First-principles data

| formula | symmetry | functional | result |
|---|---|---|---|
| Po2As2Se | R-3m | PET-MAD-S 1.6+D3(BJ) (machine-learned potential) | modulus of rigidity (Hill average) 18.92 GPa; Hill Young's modulus EH 49.15 GPa; single-crystal elastic constant C11 71.47 GPa; single-crystal elastic constant C12 24.53 GPa; single-crystal elastic constant C13 30.86 GPa; single-crystal elastic constant C33 53.18 GPa |
| Na2HCl | P4/mmm | r2SCAN | bulk modulus K 26 GPa |